First-principles data

## CaIrGa4 in Pmma, Ge substituting for Ga (next to 2 Ca, 8 Ga and 2 Ir), 1 in 16
MACE-MPA-0 (machine-learned potential) results
energy of substitution: 0.35 eV

## Hf5ZrC3N3 in #38
r2SCAN+SOC results
electronic DOS in a window of about ±0.4 eV centered on the Fermi energy: 0.211 states/eV per atom

## hexagonal-diamond germanium, point defect Be_Ge, with 2.78% beryllium
mBJ results
optical reflectivity at a wavelength of 589 nm: 36.05 %
n at 589 nm: 3.897
imaginary refractive index (589 nm): 0.627
n at 193 nm: 0.910
imaginary refractive index (193 nm): 2.665

## BaAu3Si (11-20) in #160, 13.5-Å-thick slab
r2SCAN results
remark: doubtful: the cells may differ in a second way, such as a distortion that only some of them made, so their differences needn't come from the stated change
electronic DOS in a window of about ±0.2 eV centered on the Fermi energy: 0.387 states/eV per atom